Crystal; Case; Theory; Remark; Result
F on O's site in amorphous In-Ga-Zn oxide (In:Ga:Zn = 1:3:6); at an O site originally bonded to Ga at 1.87 Å, Ga at 1.95 Å, Zn at 1.99 Å, Zn at 2.33 Å; HSE06; "a learned potential made the glass; not checked against measurements; one site in one model"; transition level (+/−) below E_c -0.43 eV
self-trapped holes (a peroxide at charge +2) in amorphous In-Ga-Zn oxide (In:Ga:Zn = 2:3:1); on atoms within a few Å of an O site at the top of the valence band, originally bonded to Ga at 1.79 Å, In at 2.06 Å; HSE06; "a learned potential made the glass; not checked against measurements, and a related check on crystals missed; a single hole may be bound too weakly; one site in one model; includes a lasting rearrangement of the glass"; "double donor level (2+/+) below E_c 1.01 eV; donor level (+/0) below E_c 1.89 eV; double donor level (2+/+) above E_v 1.66 eV; donor level (+/0) above E_v 0.78 eV"
N_O in amorphous In-Ga-Zn-O (In:Ga:Zn = 2:1:1); at an O site with original bond lengths of 1.83 and 1.84 Å (Ga–O) and 2.03 Å (Zn–O); r²SCAN; "a learned potential made the glass; not checked against measurements, and a related check on crystals missed; the RPA puts such levels lower in energy; one site in one model"; transition level (+/−) below E_c 0.57 eV
F_O in amorphous In-Ga-Zn-O (In:Ga:Zn = 10:1:1); O site, d(O–In) = 2.09, 2.15, 2.26, 2.42 Å in the pristine structure; r²SCAN; "a learned potential made the glass; not checked against measurements; one site in one model; in a larger cell the conduction band may take its electrons"; transition level (+/−) below E_c -1.39 eV
O2 molecule at an interstitial site in amorphous InGaZnO with an In:Ga:Zn ratio of 3:1:1; site next to a void, relaxing at q = 0 to triplet O2 with no O–metal bonds; r²SCAN; "a learned potential made the glass; not checked against measurements, and a related check on crystals missed; one site in one model; includes a lasting rearrangement of the glass"; transition level (0/2−) below E_c 0.01 eV
self-trapped holes (a peroxide at charge +2) in amorphous In-Ga-Zn oxide (In:Ga:Zn = 1:1:2); on atoms within a few Å of an O site at the top of the valence band, originally bonded to Ga at 1.82 Å, Zn at 1.90 Å, Zn at 2.03 Å, Zn at 2.22 Å; HSE06 (relaxed in HSE06); "a learned potential made the glass; not checked against measurements, and a related check on crystals missed; one site in one model"; "transition level (2+/0) below E_c 1.80 eV; transition level (2+/0) above E_v 0.76 eV"
chlorine substituting for oxygen in amorphous indium gallium oxide with In:Ga = 2:1; at an O site with original bond lengths of 1.85 and 1.87 Å (Ga–O) and 2.30 Å (In–O); r²SCAN; "a learned potential made the glass; not checked against measurements; one site in one model; may include the glass's own relaxation; in a larger cell the conduction band may take its electrons; includes a lasting rearrangement of the glass"; transition level (+/−) below E_c -0.92 eV
O_i in a-In-Ga-Zn-O (In:Ga:Zn = 5:1:6); at a site where it rests at charge 0 as a peroxide ion, with O bonded to In at 2.17 Å, Zn at 2.21 Å, In at 2.55 Å, and O bonded to In at 2.13 Å, In at 2.38 Å, In at 2.41 Å; DD-PBE0; "a learned potential made the glass; not checked against measurements, and a related check on crystals missed; one site in one model"; "transition level (0/2−) below E_c 0.83 eV; transition level (0/2−) above E_v 2.00 eV"
a-InGaZnO4:O_i; at a site where it rests at charge 0 as a peroxide ion, with O bonded to Ga at 1.86 Å, and O bonded to Zn at 2.01 Å, In at 2.15 Å; HSE06; "a learned potential made the glass; not checked against measurements, and a related check on crystals missed; the RPA puts such levels lower in energy; one site in one model"; transition level (0/2−) below E_c 0.94 eV
fluorine substituting for oxygen in amorphous gallium zinc oxide with Ga:Zn = 5:1; at an O site with original Ga–O bond lengths of 1.85, 1.85 and 1.89 Å; DD-PBE0; "a learned potential made the glass; not checked against measurements; one site in one model; the ion has left its site, so it's more like an interstitial near a neutral vacancy; a lower form of another sort isn't counted"; transition level (+/−) below E_c 0.81 eV
V_O defect in amorphous In-Zn oxide, In/Zn = 5/1; 174-atom supercell, sample 6; HISS; "a learned potential made the glass; not checked against measurements"; E_C − ε(+2/0) with each charge state at its lowest-energy site -0.55 eV
H_i in a-In-Ga-Zn-O (In:Ga:Zn = 2:1:3); sample average; HSE06 (relaxed in HSE06); "a learned potential made the glass; not checked against measurements; the RPA puts such levels lower in energy"; E_CBM − ε(+1/-1) for the lowest-energy site at each q (hydride only at q = -1) -0.95 eV
an O vacancy in amorphous In-Zn oxide (In:Zn = 1:2); 156-atom sample no. 7; HSE06; "a learned potential made the glass; not checked against measurements; the RPA puts such levels lower in energy; corrected for the glass's own relaxation"; E_C − ε(+2/0) with each charge state at its lowest-energy site -0.58 eV
F on O's site in amorphous Ga2O3; at an O site originally bonded to Ga at 1.86 Å, Ga at 1.94 Å, Ga at 2.05 Å, Ga at 2.08 Å; HISS; "a learned potential made the glass; not checked against measurements; one site in one model; the ion has left its site, so it's more like an interstitial near a neutral vacancy; a lower form of another sort isn't counted"; transition level (+/−) below E_c 0.20 eV
Cl on O's site in amorphous In-Ga-Zn oxide (In:Ga:Zn = 1:2:1); at an O site originally bonded to Zn at 1.99 Å, In at 2.16 Å, Ga at 2.18 Å, In at 2.23 Å; HSE06; "a learned potential made the glass; not checked against measurements; one site in one model; includes a lasting rearrangement of the glass"; transition level (+/−) below E_c -0.07 eV
oxygen vacancy (V_O) in amorphous indium gallium zinc oxide with In:Ga:Zn = 1:1:4; 156-atom supercell, sample 1; HSE06 (relaxed in HSE06); "a learned potential made the glass; not checked against measurements; the RPA puts such levels lower in energy"; E_C − ε(+2/0) with each charge state at its lowest-energy site -0.02 eV
nitrogen substituting for oxygen in amorphous indium zinc oxide with In:Zn = 1:5; O site, d(O–Zn) = 1.93, 1.99, 2.04, 2.07 Å in the pristine structure; HSE06 (relaxed in HSE06); "a learned potential made the glass; not checked against measurements, and a related check on crystals missed; one site in one model"; "donor level (+/0) below E_c 0.06 eV; acceptor level (0/−) below E_c 0.48 eV; transition level (+/−) above E_v 1.72 eV; donor level (+/0) above E_v 1.93 eV; acceptor level (0/−) above E_v 1.51 eV"
V_O defect in amorphous In-Ga oxide, In/Ga = 1/1; 180-atom supercell, sample 1; HSE06; "a learned potential made the glass; not checked against measurements; the RPA puts such levels lower in energy; corrected for the glass's own relaxation"; E_C − ε(+2/0) with each charge state at its lowest-energy site -0.35 eV
O_i in a-In-Ga-Zn-O (In:Ga:Zn = 1:4:1); site-averaged value; HSE06 (relaxed in HSE06); "a learned potential made the glass; not checked against measurements, and a related check on crystals missed; the RPA puts such levels lower in energy"; transition level (0/2−) below E_c 1.30 eV
Cl on O's site in amorphous In-Zn oxide (In:Zn = 1:1); at an O site originally bonded to In at 2.10 Å, In at 2.14 Å, In at 2.17 Å, In at 2.18 Å; DD-PBE0; "a learned potential made the glass; not checked against measurements; one site in one model; includes a lasting rearrangement of the glass"; transition level (+/−) below E_c -1.00 eV
nitrogen substituting for oxygen in amorphous indium gallium oxide with In:Ga = 3:1; O site with Ga–O = 1.85 Å and In–O = 2.17, 2.31, 2.32 Å before defect formation; DD-PBE0; "a learned potential made the glass; not checked against measurements, and a related check on crystals missed; a single hole may be bound too weakly; one site in one model; includes a lasting rearrangement of the glass"; "donor level (+/0) below E_c 0.84 eV; acceptor level (0/−) below E_c 1.05 eV; donor level (+/0) above E_v 2.15 eV; acceptor level (0/−) above E_v 1.94 eV"
nitrogen substituting for oxygen in amorphous indium zinc oxide with In:Zn = 2:1; O site, d(O–Zn) = 1.94, 2.03 Å and d(O–In) = 2.19, 2.20 Å in the pristine structure; HSE06; "a learned potential made the glass; not checked against measurements, and a related check on crystals missed; the RPA puts such levels lower in energy; one site in one model"; transition level (+/−) below E_c 0.48 eV
nitrogen substituting for oxygen in amorphous gallium zinc oxide with Ga:Zn = 1:5; oxygen position formerly bound to one gallium (1.81 Å) and two zinc atoms (1.86, 1.92 Å); HSE06; "a learned potential made the glass; not checked against measurements, and a related check on crystals missed; a single hole may be bound too weakly; one site in one model"; "acceptor level (0/−) below E_c 0.59 eV; acceptor level (0/−) above E_v 1.95 eV"
chlorine substituting for oxygen in amorphous indium gallium oxide with In:Ga = 1:5; at an O site with original Ga–O bond lengths of 1.87, 1.91 and 1.92 Å; HSE06 (relaxed in HSE06); "a learned potential made the glass; not checked against measurements; one site in one model"; transition level (+/−) below E_c -0.89 eV